DFT results

crystal & space group & method & average distance from the Re site to its 8 nearest neighbors [angstrom] \\
\hline
monoclinic Cr1 Re1 V8 & C2/m, No. 12 & DFT (r2SCAN) & 2.577 \\